First-principles data

Compound, Symmetry, Case, Method, Remark, Result
B1 MgO, -, "Ge on the Mg site (GeMg), total magnetic moment 0 μB for q = +2 and 1 μB for q = +1", HISS, one charge is never the lowest (negative U); such values missed their lab check, "relaxation energy in charge state +2, from the equilibrium geometry of charge state +1 2.35 eV; mean number of phonons emitted (Huang–Rhys factor) on relaxing in charge state +2 from the charge +1 geometry 31; effective phonon energy ħΩ in charge state +2, along the +2/+1 configuration coordinate 72 meV; effective phonon energy ħΩ in charge state +1, along the +2/+1 configuration coordinate 63 meV; emission bandwidth at 0 K for hole capture by a center of charge +1 0.89 eV"
theta-Al₂O₃, "C2/m, no. 12", "Mg on the Al site (MgAl), at the Al site with 6 O neighbors (average distance 1.93 Å), spin moment 2 μB in the +1 charge state and 1 μB in the 0 charge state", DD-r2SCAN, from an extrapolated curve; such values missed their lab check, "relaxation energy in charge state +1, from the equilibrium geometry of charge state 0 1.48 eV; mean number of phonons emitted (Huang–Rhys factor) on relaxing in charge state +1 from the charge 0 geometry 24"
wurtzite GaN, P63mc, "F on N's site next to Mn on Ga's site, net spin 4 μB at charge 0 and 5 μB at charge -1", DD-r2SCAN, one charge is never the lowest (negative U); may be a broken-symmetry spin state; it has rearranged away from the named sites; such values missed their lab check, "relaxation energy in charge state 0, from the equilibrium geometry of charge state -1 1.32 eV; mean number of phonons emitted (Huang–Rhys factor) on relaxing in charge state 0 from the charge -1 geometry 61; effective phonon energy ħΩ in charge state 0, along the 0/-1 configuration coordinate 20 meV; effective phonon energy ħΩ in charge state -1, along the 0/-1 configuration coordinate 22 meV; emission bandwidth at 0 K for hole capture by a center of charge -1 0.43 eV"
2H-AlN, -, "C on the Al site (CAl), total magnetic moment 1 μB for q = +2 and 0 μB for q = +1", DD-r2SCAN, such values missed their lab check, "relaxation energy in charge state +1, from the equilibrium geometry of charge state +2 1.34 eV"
beta-Si₃N₄, -, "C on the Si site (CSi), total magnetic moment 1 μB for q = +1 and 0 μB for q = 0", HSE06 hybrid DFT, such values missed their lab check, "relaxation energy in charge state 0, from the equilibrium geometry of charge state +1 1.67 eV"
hexagonal La₂O₃, -, "vanadium on the La site, total magnetic moment 0 μB for q = +2 and 1 μB for q = +1", HSE06 hybrid DFT, such values missed their lab check, "relaxation energy in charge state +2, from the equilibrium geometry of charge state +1 1.39 eV; mean number of phonons emitted (Huang–Rhys factor) on relaxing in charge state +2 from the charge +1 geometry 38; effective phonon energy ħΩ in charge state +2, along the +2/+1 configuration coordinate 33 meV; relaxation energy in charge state +1, from the equilibrium geometry of charge state +2 1.42 eV; mean number of phonons emitted (Huang–Rhys factor) on relaxing in charge state +1 from the charge +2 geometry 39; effective phonon energy ħΩ in charge state +1, along the +2/+1 configuration coordinate 32 meV"
diamond cubic Si, Fd-3m, "C on Si's site next to interstitial F, net spin 0 μB at charge +1 and 1 μB at charge 0", r2SCAN meta-GGA, one charge is never the lowest (negative U); such values missed their lab check, "relaxation energy in charge state +1, from the equilibrium geometry of charge state 0 0.17 eV; mean number of phonons emitted (Huang–Rhys factor) on relaxing in charge state +1 from the charge 0 geometry 5.3; effective phonon energy ħΩ in charge state +1, along the +1/0 configuration coordinate 32 meV; effective phonon energy ħΩ in charge state 0, along the +1/0 configuration coordinate 21 meV; emission bandwidth at 0 K for hole capture by a center of charge 0 0.20 eV"
ordered Hf₀.₅Zr₀.₅O₂, "Pc, no. 7", "Ta on the Hf site (TaHf), total magnetic moment 1 μB for q = -2 and 0 μB for q = -3", DD-r2SCAN, one charge is never the lowest (negative U); a lower electronic state was found; such values missed their lab check, "relaxation energy in charge state -2, from the equilibrium geometry of charge state -3 1.17 eV; mean number of phonons emitted (Huang–Rhys factor) on relaxing in charge state -2 from the charge -3 geometry 42; effective phonon energy ħΩ in charge state -2, along the -2/-3 configuration coordinate 23 meV; relaxation energy in charge state -3, from the equilibrium geometry of charge state -2 1.18 eV; mean number of phonons emitted (Huang–Rhys factor) on relaxing in charge state -3 from the charge -2 geometry 55; effective phonon energy ħΩ in charge state -3, along the -2/-3 configuration coordinate 17 meV"
4H-SiC, -, "Si-on-C antisite defect adjacent to Mg on the Si site (SiC–MgSi), on the hexagonal site of Si and the quasi-cubic site of C, magnetic moment 1 μB at charge +1 and 0 μB at charge 0, metastable configuration at charge 0", r2SCAN meta-GGA, it has rearranged away from the named sites; one charge is never the lowest (negative U); such values missed their lab check, "relaxation energy in charge state +1, from the equilibrium geometry of charge state 0 0.38 eV; mean number of phonons emitted (Huang–Rhys factor) on relaxing in charge state +1 from the charge 0 geometry 15; effective phonon energy ħΩ in charge state +1, along the +1/0 configuration coordinate 20 meV; relaxation energy in charge state 0, from the equilibrium geometry of charge state +1 0.62 eV; mean number of phonons emitted (Huang–Rhys factor) on relaxing in charge state 0 from the charge +1 geometry 25; effective phonon energy ħΩ in charge state 0, along the +1/0 configuration coordinate 22 meV"
monoclinic ZrO2, P21/c, "As on O's site, on the O site with 4 Zr neighbours at a mean 2.21 Å, net spin 1 μB at charge +4 and 0 μB at charge +3", DD-r2SCAN, it has rearranged away from the named sites; one charge is never the lowest (negative U); such values missed their lab check, "relaxation energy in charge state +4, from the equilibrium geometry of charge state +3 0.88 eV; mean number of phonons emitted (Huang–Rhys factor) on relaxing in charge state +4 from the charge +3 geometry 20; effective phonon energy ħΩ in charge state +4, along the +4/+3 configuration coordinate 36 meV; relaxation energy in charge state +3, from the equilibrium geometry of charge state +4 0.90 eV; mean number of phonons emitted (Huang–Rhys factor) on relaxing in charge state +3 from the charge +4 geometry 20; effective phonon energy ħΩ in charge state +3, along the +4/+3 configuration coordinate 37 meV"
baddeleyite-type HfO₂, -, "H interstitial defect adjacent to Sn on the Hf site (Hᵢ–Sn_Hf), total magnetic moment 0 μB for q = -1 and 1 μB for q = -2, metastable configuration at q = -2", HISS, one charge is never the lowest (negative U); the pair isn't bound at some charges; such values missed their lab check, "relaxation energy in charge state -1, from the equilibrium geometry of charge state -2 1.54 eV; mean number of phonons emitted (Huang–Rhys factor) on relaxing in charge state -1 from the charge -2 geometry 29; effective phonon energy ħΩ in charge state -1, along the -1/-2 configuration coordinate 49 meV; effective phonon energy ħΩ in charge state -2, along the -1/-2 configuration coordinate 40 meV"
diamond-cubic Ge, -, "Si–vacancy pair (VGe–SiGe), total magnetic moment 0 μB for q = 0 and 1 μB for q = -1, metastable configuration at q = -1", HSE06 hybrid DFT, the spin is unsure; the pair isn't bound at some charges; depends on the cell's size; such values missed their lab check, "relaxation energy in charge state 0, from the equilibrium geometry of charge state -1 0.05 eV; mean number of phonons emitted (Huang–Rhys factor) on relaxing in charge state 0 from the charge -1 geometry 7.1; effective phonon energy ħΩ in charge state 0, along the 0/-1 configuration coordinate 8 meV; relaxation energy in charge state -1, from the equilibrium geometry of charge state 0 0.04 eV; mean number of phonons emitted (Huang–Rhys factor) on relaxing in charge state -1 from the charge 0 geometry 4.0; effective phonon energy ħΩ in charge state -1, along the 0/-1 configuration coordinate 9 meV"
zinc-blende InP, F-43m, "Os on In's site, net spin 0 μB at charge +1 and 1 μB at charge 0", DD-r2SCAN, such values missed their lab check, "relaxation energy in charge state +1, from the equilibrium geometry of charge state 0 0.17 eV; mean number of phonons emitted (Huang–Rhys factor) on relaxing in charge state +1 from the charge 0 geometry 10; effective phonon energy ħΩ in charge state +1, along the +1/0 configuration coordinate 15 meV; relaxation energy in charge state 0, from the equilibrium geometry of charge state +1 0.17 eV; mean number of phonons emitted (Huang–Rhys factor) on relaxing in charge state 0 from the charge +1 geometry 10; effective phonon energy ħΩ in charge state 0, along the +1/0 configuration coordinate 15 meV"
c-BN, -, "H interstitial defect (Hᵢ), total magnetic moment 1 μB for q = 0 and 0 μB for q = -1, metastable configuration at q = 0", r2SCAN meta-GGA, such values missed their lab check, "relaxation energy in charge state 0, from the equilibrium geometry of charge state -1 1.65 eV; mean number of phonons emitted (Huang–Rhys factor) on relaxing in charge state 0 from the charge -1 geometry 15; effective phonon energy ħΩ in charge state 0, along the 0/-1 configuration coordinate 106 meV; relaxation energy in charge state -1, from the equilibrium geometry of charge state 0 1.06 eV; mean number of phonons emitted (Huang–Rhys factor) on relaxing in charge state -1 from the charge 0 geometry 10; effective phonon energy ħΩ in charge state -1, along the 0/-1 configuration coordinate 98 meV"
zinc-blende ZnSe, F-43m, "vacancy of Zn, net spin 1 μB at charge +1 and 0 μB at charge 0", HSE06 hybrid DFT, the same atoms are lower as another defect; from an extrapolated curve; such values missed their lab check, "relaxation energy in charge state +1, from the equilibrium geometry of charge state 0 0.21 eV; mean number of phonons emitted (Huang–Rhys factor) on relaxing in charge state +1 from the charge 0 geometry 17"
bixbyite In₂O₃, "Ia-3, no. 206", "Os on the In site (OsIn), at the In site with 6 O neighbors (average distance 2.18 Å), spin moment 3 μB in the +2 charge state and 2 μB in the +1 charge state", r2SCAN meta-GGA, from an extrapolated curve; such values missed their lab check, "relaxation energy in charge state +1, from the equilibrium geometry of charge state +2 0.57 eV; mean number of phonons emitted (Huang–Rhys factor) on relaxing in charge state +1 from the charge +2 geometry 12"
InGaZnO₄, "P2/m, no. 10", "Ga monovacancy adjacent to Al on the Ga site (VGa–AlGa), ordered cation arrangement, net magnetization 1 μB (q = -2), 0 μB (q = -3), local-minimum rather than ground-state structure for q = -3", HSE06 hybrid DFT, such values missed their lab check, "relaxation energy in charge state -2, from the equilibrium geometry of charge state -3 0.88 eV; mean number of phonons emitted (Huang–Rhys factor) on relaxing in charge state -2 from the charge -3 geometry 33; effective phonon energy ħΩ in charge state -2, along the -2/-3 configuration coordinate 21 meV; relaxation energy in charge state -3, from the equilibrium geometry of charge state -2 1.30 eV; mean number of phonons emitted (Huang–Rhys factor) on relaxing in charge state -3 from the charge -2 geometry 49; effective phonon energy ħΩ in charge state -3, along the -2/-3 configuration coordinate 23 meV"
zinc-blende ZnS, F-43m, "Ti on Zn's site, net spin 0 μB at charge +2 and 1 μB at charge +1", HISS, such values missed their lab check, "relaxation energy in charge state +2, from the equilibrium geometry of charge state +1 0.57 eV; mean number of phonons emitted (Huang–Rhys factor) on relaxing in charge state +2 from the charge +1 geometry 18; effective phonon energy ħΩ in charge state +2, along the +2/+1 configuration coordinate 31 meV; relaxation energy in charge state +1, from the equilibrium geometry of charge state +2 0.60 eV; mean number of phonons emitted (Huang–Rhys factor) on relaxing in charge state +1 from the charge +2 geometry 18; effective phonon energy ħΩ in charge state +1, along the +2/+1 configuration coordinate 31 meV"
α-quartz SiO₂, "P3₂21, no. 154", "C on the O site adjacent to As on the Si site (CO–AsSi), total magnetic moment 0 μB for q = -1 and 1 μB for q = -2, metastable configuration at q = -1", DD-r2SCAN, it has rearranged away from the named sites; one charge is never the lowest (negative U); the pair isn't bound at some charges; such values missed their lab check, "relaxation energy in charge state -1, from the equilibrium geometry of charge state -2 2.61 eV; mean number of phonons emitted (Huang–Rhys factor) on relaxing in charge state -1 from the charge -2 geometry 87; effective phonon energy ħΩ in charge state -1, along the -1/-2 configuration coordinate 27 meV; effective phonon energy ħΩ in charge state -2, along the -1/-2 configuration coordinate 31 meV; emission bandwidth at 0 K for hole capture by a center of charge -2 0.66 eV"
HfSiO₄, "I4₁/amd, no. 141", "Sb on the Hf site (SbHf), total magnetic moment 0 μB for q = +1 and 1 μB for q = 0", DD-r2SCAN, one charge is never the lowest (negative U); such values missed their lab check, "relaxation energy in charge state +1, from the equilibrium geometry of charge state 0 1.39 eV; mean number of phonons emitted (Huang–Rhys factor) on relaxing in charge state +1 from the charge 0 geometry 23; effective phonon energy ħΩ in charge state +1, along the +1/0 configuration coordinate 54 meV; relaxation energy in charge state 0, from the equilibrium geometry of charge state +1 1.50 eV; mean number of phonons emitted (Huang–Rhys factor) on relaxing in charge state 0 from the charge +1 geometry 26; effective phonon energy ħΩ in charge state 0, along the +1/0 configuration coordinate 52 meV"
cubic Y2O3, Ia-3, "Zn on Y's site, on the Y site with 6 O neighbours at a mean 2.28 Å, net spin 0 μB at charge -1 and 1 μB at charge -2", DD-r2SCAN, it has rearranged away from the named sites; one charge is never the lowest (negative U); such values missed their lab check, "relaxation energy in charge state -1, from the equilibrium geometry of charge state -2 1.84 eV"
beta-Ga₂O₃, "C2/m, no. 12", "H interstitial defect adjacent to C on the O site (Hᵢ–C_O), oxygen site having 3 gallium neighbours, mean distance 1.91 Å, excess of spin-up over spin-down worth 1 μB at charge +2 and 0 μB at charge +1, charge +1 relaxed to a metastable form", r2SCAN meta-GGA, it has rearranged away from the named sites; one charge is never the lowest (negative U); such values missed their lab check, "relaxation energy in charge state +2, from the equilibrium geometry of charge state +1 1.31 eV; mean number of phonons emitted (Huang–Rhys factor) on relaxing in charge state +2 from the charge +1 geometry 29; effective phonon energy ħΩ in charge state +2, along the +2/+1 configuration coordinate 39 meV; relaxation energy in charge state +1, from the equilibrium geometry of charge state +2 1.79 eV; mean number of phonons emitted (Huang–Rhys factor) on relaxing in charge state +1 from the charge +2 geometry 36; effective phonon energy ħΩ in charge state +1, along the +2/+1 configuration coordinate 47 meV"
2H-WSe2, P63/mmc, "interstitial H, net spin 0 μB at charge +1 and 1 μB at charge 0", DD-r2SCAN, such values missed their lab check, "relaxation energy in charge state +1, from the equilibrium geometry of charge state 0 0.34 eV; mean number of phonons emitted (Huang–Rhys factor) on relaxing in charge state +1 from the charge 0 geometry 20; effective phonon energy ħΩ in charge state +1, along the +1/0 configuration coordinate 17 meV; effective phonon energy ħΩ in charge state 0, along the +1/0 configuration coordinate 12 meV; emission bandwidth at 0 K for hole capture by a center of charge 0 0.17 eV"
B4 ZnO, -, "Te on the O site (TeO), total magnetic moment 0 μB for q = +4 and 1 μB for q = +3, metastable configuration at q = +3", DD-r2SCAN, the same atoms are lower as another defect; a lower electronic state was found; one charge is never the lowest (negative U); an unsure charge correction; such values missed their lab check, "relaxation energy in charge state +4, from the equilibrium geometry of charge state +3 1.93 eV; relaxation energy in charge state +3, from the equilibrium geometry of charge state +4 1.37 eV"